{"formula": "gaseous Ge(OH)3", "case": "name: trihydroxogermanium", "xc": "ωB97M-V//ωB97X-D3(BJ)", "positive-ion energy change on relaxing from the neutral's geometry [eV]": -1.31, "energy change on structural relaxation of the anion after vertical electron attachment [eV]": -1.00}
{"formula": "gaseous SF2Cl", "case": "name: chlorodifluorosulfur", "xc": "ωB97M-V//ωB97X-D3(BJ)", "positive-ion energy change on relaxing from the neutral's geometry [eV]": -2.27, "energy change on structural relaxation of the anion after vertical electron attachment [eV]": -1.14}
{"formula": "gaseous Zn(SiMe3)2", "case": "name: bis(trimethylsilyl)zinc", "xc": "ωB97M-V//ωB97X-D3(BJ)", "positive-ion energy change on relaxing from the neutral's geometry [eV]": -0.56}
{"formula": "gaseous SiF3(O2CH)", "case": "name: trifluoro(formato)silane", "xc": "ωB97M-V//ωB97X-D3(BJ)", "positive-ion energy change on relaxing from the neutral's geometry [eV]": -0.65}
{"formula": "gaseous SbCl2Br", "case": "name: bromodichloroantimony", "xc": "ωB97M-V//ωB97X-D3(BJ)", "positive-ion energy change on relaxing from the neutral's geometry [eV]": -0.29, "energy change on structural relaxation of the anion after vertical electron attachment [eV]": -1.53}
{"formula": "gaseous MgH(OiPr)", "case": "name: hydrido(isopropoxo)magnesium", "xc": "ωB97M-V//ωB97X-D3(BJ)", "positive-ion energy change on relaxing from the neutral's geometry [eV]": -0.43}
{"formula": "gaseous AsH2(vinyl)", "case": "name: vinylarsine", "xc": "ωB97M-V//ωB97X-D3(BJ)", "positive-ion energy change on relaxing from the neutral's geometry [eV]": -0.89}
{"formula": "gaseous Si(CF3)Cl3", "case": "name: trichloro(trifluoromethyl)silane", "xc": "ωB97M-V//ωB97X-D3(BJ)", "positive-ion energy change on relaxing from the neutral's geometry [eV]": -1.17}
{"formula": "gaseous SnH2(OH)2", "case": "name: dihydridodihydroxotin", "xc": "ωB97M-V//ωB97X-D3(BJ)", "positive-ion energy change on relaxing from the neutral's geometry [eV]": -0.94}
{"formula": "gaseous MoCpCl(CO)3", "case": "name: tricarbonylchloro(cyclopentadienyl)molybdenum", "xc": "ωB97M-V//ωB97X-D3(BJ)", "positive-ion energy change on relaxing from the neutral's geometry [eV]": -0.55, "energy change on structural relaxation of the anion after vertical electron attachment [eV]": -0.85}
{"formula": "gaseous CoI(CO)", "case": "name: carbonyliodocobalt", "xc": "ωB97M-V//ωB97X-D3(BJ)", "remark": "a ground state's spin is unsure", "positive-ion energy change on relaxing from the neutral's geometry [eV]": -0.18}
{"formula": "gaseous ZnCp2", "case": "name: bis(cyclopentadienyl)zinc", "xc": "ωB97M-V//ωB97X-D3(BJ)", "positive-ion energy change on relaxing from the neutral's geometry [eV]": -0.28}